Calculated properties

According to DFT-r2SCAN, PtAu6Zn10 (P-31m) has an average Bader volume of Pt of 21.0 Å^3, an average Bader volume of Au of 20.8 Å^3 and an average Bader volume of Zn of 12.2 Å^3.

According to r2SCAN+rVV10, CsK2AgBr4 (Cmcm) has an average Bader volume of Cs of 40.6 Å^3, an average Bader volume of K of 21.4 Å^3, an average Bader volume of Ag of 24.2 Å^3 and an average Bader volume of Br of 44.0 Å^3.

At the DFT-r2SCAN level, monoclinic Sc6GeAs5 (C2/m, No. 12) shows an average Bader volume of Sc of 11.2 Å^3, an average Bader volume of Ge of 30.2 Å^3 and an average Bader volume of As of 29.9 Å^3.

At the r2SCAN+rVV10 level, Rb4Np3PuS8 (R-3m) shows an average Bader volume of Rb of 27.8 Å^3, an average Bader volume of Np of 21.4 Å^3, an average Bader volume of Pu of 21.2 Å^3 and an average Bader volume of S of 32.6 Å^3.

According to DFT-r2SCAN, LaPdAl6 (P4/mmm) has an average Bader volume of La of 23.6 Å^3, an average Bader volume of Pd of 33.9 Å^3 and an average Bader volume of Al of 15.9 Å^3.

At the DFT-r2SCAN level, HfNbB3 (Cmcm) shows an average Bader volume of Hf of 11.2 Å^3, an average Bader volume of Nb of 13.3 Å^3 and an average Bader volume of B of 9.3 Å^3.

At the r2SCAN+U level, rhombohedral FeBiF6 (R-3, No. 148) shows an average Bader volume of Bi of 17.6 Å^3, an average Bader volume of Fe of 7.2 Å^3 and an average Bader volume of F of 16.0 Å^3.

According to DFT-r2SCAN, monoclinic Ta2Sm4Na2K2O13 (C2/c, No. 15) has an average Bader volume of K of 19.3 Å^3, an average Bader volume of Na of 8.1 Å^3, an average Bader volume of Sm of 15.6 Å^3, an average Bader volume of Ta of 10.4 Å^3 and an average Bader volume of O of 15.9 Å^3.

At the DFT-r2SCAN level, orthorhombic CuRhB (Fdd2, No. 43) shows an average Bader volume of Rh of 14.8 Å^3, an average Bader volume of Cu of 11.8 Å^3 and an average Bader volume of B of 7.3 Å^3.

At the DFT-r2SCAN level, orthorhombic V4TaB6 (Cmmm, No. 65) shows an average Bader volume of Ta of 10.7 Å^3, an average Bader volume of V of 9.0 Å^3 and an average Bader volume of B of 8.8 Å^3.

According to r2SCAN+U, MgInCrO4 (P4122) has an average Bader volume of Mg of 5.5 Å^3, an average Bader volume of In of 11.3 Å^3, an average Bader volume of Cr of 7.7 Å^3 and an average Bader volume of O of 14.1 Å^3.

At the DFT-r2SCAN level, tetragonal Al4Rh5Hf (P4/mmm, No. 123) shows an average Bader volume of Hf of 13.0 Å^3, an average Bader volume of Rh of 21.2 Å^3 and an average Bader volume of Al of 5.1 Å^3.

According to DFT-r2SCAN, orthorhombic Bi3Rh2Mg8 (Cmmm, No. 65) has an average Bader volume of Mg of 8.2 Å^3, an average Bader volume of Rh of 49.7 Å^3 and an average Bader volume of Bi of 44.8 Å^3.

At the DFT-r2SCAN level, rhombohedral ZrTaP3O12 (R3c, No. 161) shows an average Bader volume of Zr of 9.9 Å^3, an average Bader volume of Ta of 9.0 Å^3, an average Bader volume of P of 2.7 Å^3 and an average Bader volume of O of 16.8 Å^3.

At the DFT-r2SCAN level, rhombohedral GaNi8La3 (R3m, No. 160) shows an average Bader volume of La of 19.1 Å^3, an average Bader volume of Ni of 13.9 Å^3 and an average Bader volume of Ga of 16.1 Å^3.

At the r2SCAN+rVV10 level, triclinic C10H8Cl2N2O3S2Sb2 (P-1, No. 2) shows an average Bader volume of N of 10.0 Å^3, an average Bader volume of H of 6.1 Å^3, an average Bader volume of Sb of 23.5 Å^3, an average Bader volume of C of 10.9 Å^3, an average Bader volume of O of 14.8 Å^3 and an average Bader volume of S of 27.9 Å^3.

According to DFT-r2SCAN, orthorhombic InPd4Ti5 (Pmmm, No. 47) has an average Bader volume of Ti of 11.3 Å^3, an average Bader volume of Pd of 20.7 Å^3 and an average Bader volume of In of 22.4 Å^3.

According to DFT-r2SCAN, rhombohedral Ni3Zr (R-3m, No. 166) has an average Bader volume of Zr of 12.2 Å^3 and an average Bader volume of Ni of 13.0 Å^3.

At the DFT-r2SCAN level, hexagonal CrZr6Si2 (P-62m, No. 189) shows an average Bader volume of Zr of 17.5 Å^3, an average Bader volume of Cr of 22.7 Å^3 and an average Bader volume of Si of 25.9 Å^3.

According to DFT-r2SCAN, orthorhombic Zn6YSr5 (Cmmm, No. 65) has an average Bader volume of Sr of 21.6 Å^3, an average Bader volume of Y of 19.6 Å^3 and an average Bader volume of Zn of 34.4 Å^3.

According to r2SCAN+rVV10, triclinic Zr2Te4O11Br2 (P-1, No. 2) has an average Bader volume of Zr of 9.9 Å^3, an average Bader volume of Te of 18.9 Å^3, an average Bader volume of Br of 35.2 Å^3 and an average Bader volume of O of 15.0 Å^3.

At the DFT-r2SCAN level, orthorhombic RhRu5Y6 (Immm, No. 71) shows an average Bader volume of Y of 14.3 Å^3, an average Bader volume of Ru of 24.8 Å^3 and an average Bader volume of Rh of 24.8 Å^3.

At the r2SCAN+rVV10 level, Na4Ca2SiAs4 (Cc) shows an average Bader volume of Na of 10.7 Å^3, an average Bader volume of Ca of 14.8 Å^3, an average Bader volume of Si of 13.3 Å^3 and an average Bader volume of As of 45.0 Å^3.

According to DFT-r2SCAN, La8Mg2Ag (C2/m) has an average Bader volume of La of 33.9 Å^3, an average Bader volume of Mg of 30.4 Å^3 and an average Bader volume of Ag of 37.5 Å^3.

According to DFT-r2SCAN, orthorhombic PuPdTlS3 (Cmcm, No. 63) has an average Bader volume of Tl of 28.4 Å^3, an average Bader volume of Pd of 18.1 Å^3, an average Bader volume of Pu of 18.4 Å^3 and an average Bader volume of S of 25.2 Å^3.

At the r2SCAN+U level, triclinic Fe3Cr2VP6O24 (P1, No. 1) shows an average Bader volume of Fe of 7.5 Å^3, an average Bader volume of Cr of 8.8 Å^3, an average Bader volume of V of 7.8 Å^3, an average Bader volume of P of 2.8 Å^3 and an average Bader volume of O of 14.7 Å^3.

At the r2SCAN+rVV10 level, rhombohedral SnP2Se3S3 (R3, No. 146) shows an average Bader volume of Sn of 16.5 Å^3, an average Bader volume of P of 13.1 Å^3, an average Bader volume of Se of 30.1 Å^3 and an average Bader volume of S of 29.1 Å^3.

At the r2SCAN+rVV10 level, orthorhombic Y5Ge2Bi2 (Cmce, No. 64) shows an average Bader volume of Y of 17.6 Å^3, an average Bader volume of Ge of 33.2 Å^3 and an average Bader volume of Bi of 44.6 Å^3.

According to DFT-r2SCAN, tetragonal Ga3ZnBa (I-4m2, No. 119) has an average Bader volume of Ba of 26.0 Å^3, an average Bader volume of Zn of 19.0 Å^3 and an average Bader volume of Ga of 21.7 Å^3.

According to DFT-r2SCAN, tetragonal Al3Y5 (I4/mcm, No. 140) has an average Bader volume of Y of 20.6 Å^3 and an average Bader volume of Al of 38.1 Å^3.

According to r2SCAN+rVV10, monoclinic BiGaBa2O (P21/m, No. 11) has an average Bader volume of Ba of 29.8 Å^3, an average Bader volume of Ga of 27.3 Å^3, an average Bader volume of Bi of 49.4 Å^3 and an average Bader volume of O of 17.7 Å^3.

At the DFT-r2SCAN level, tetragonal FeCu2GeS4 (I-4, No. 82) shows an average Bader volume of Cu of 13.6 Å^3, an average Bader volume of Fe of 12.9 Å^3, an average Bader volume of Ge of 13.5 Å^3 and an average Bader volume of S of 23.5 Å^3.